- body-centered tetragonal indium metal, under 4 GPa: WC (remark: doubtful: it relaxed to a cell whose proportions differ from the given one's by over 8%) resistivity times mean free path, ρλ (in the basal plane) 6.861 10⁻¹⁶ Ω m², resistivity times mean free path, ρλ (along c) 6.295 10⁻¹⁶ Ω m²
- zirconium(IV) telluride (P$\bar{3}$m1), fixed IrTe$_{2}$ cell: PBE+D3(BJ) resistivity times mean free path, ρλ (in the basal plane) 21.07 10⁻¹⁶ Ω m², resistivity times mean free path, ρλ (along c) 41.58 10⁻¹⁶ Ω m²
- PtCu2Al (R-3m), on the lattice of NiCu2Al: PBEsol resistivity times mean free path, ρλ (in the basal plane) 6.801 10⁻¹⁶ Ω m², resistivity times mean free path, ρλ (along c) 16.77 10⁻¹⁶ Ω m²
- Pt$_{3}$Cu (P$\bar{6}$m2), fixed Co$_{3}$Cu cell: PBEsol resistivity times mean free path, ρλ (in the basal plane) 4.178 10⁻¹⁶ Ω m², resistivity times mean free path, ρλ (along c) 5.920 10⁻¹⁶ Ω m²
- TaNbC$_{2}$ (P4/mmm): PBE resistivity times mean free path, ρλ (in the basal plane) 7.317 10⁻¹⁶ Ω m², resistivity times mean free path, ρλ (along c) 7.189 10⁻¹⁶ Ω m²
- AuCu I, under 6 GPa: PBEsol resistivity times mean free path, ρλ (in the basal plane) 7.486 10⁻¹⁶ Ω m², resistivity times mean free path, ρλ (along c) 8.305 10⁻¹⁶ Ω m²
- γ-MoC (P-6m2): LDA resistivity times mean free path, ρλ (in the basal plane) 15.16 10⁻¹⁶ Ω m², resistivity times mean free path, ρλ (along c) 18.47 10⁻¹⁶ Ω m²
- ferrous selenide (P4/nmm): rev-vdW-DF2 (remark: doubtful) resistivity times mean free path, ρλ (in the basal plane) 12.07 10⁻¹⁶ Ω m², resistivity times mean free path, ρλ (along c) 242.5 10⁻¹⁶ Ω m²
- hafnium(IV) telluride (P$\bar{3}$m1): PBE+D3(BJ) resistivity times mean free path, ρλ (in the basal plane) 25.28 10⁻¹⁶ Ω m², resistivity times mean free path, ρλ (along c) 78.16 10⁻¹⁶ Ω m²
- hcp yttrium, under 8 GPa: LDA resistivity times mean free path, ρλ (in the basal plane) 10.46 10⁻¹⁶ Ω m², resistivity times mean free path, ρλ (along c) 5.100 10⁻¹⁶ Ω m²
- TiTaCN (P4/mmm), fixed TiHfCN cell: PBE resistivity times mean free path, ρλ (in the basal plane) 7.495 10⁻¹⁶ Ω m², resistivity times mean free path, ρλ (along c) 7.324 10⁻¹⁶ Ω m²
- TiMoC (R3m): PBE resistivity times mean free path, ρλ (in the basal plane) 14.76 10⁻¹⁶ Ω m², resistivity times mean free path, ρλ (along c) 12.01 10⁻¹⁶ Ω m²
- D022 titanium trialuminide: PBE resistivity times mean free path, ρλ (in the basal plane) 14.19 10⁻¹⁶ Ω m², resistivity times mean free path, ρλ (along c) 14.94 10⁻¹⁶ Ω m²
- 1T-RhTe2 (P-3m1): PBE+D3(BJ) resistivity times mean free path, ρλ (in the basal plane) 10.26 10⁻¹⁶ Ω m², resistivity times mean free path, ρλ (along c) 16.86 10⁻¹⁶ Ω m²
- L11 silver antimony ditelluride: PBEsol resistivity times mean free path, ρλ (in the basal plane) 23.36 10⁻¹⁶ Ω m², resistivity times mean free path, ρλ (along c) 22.42 10⁻¹⁶ Ω m²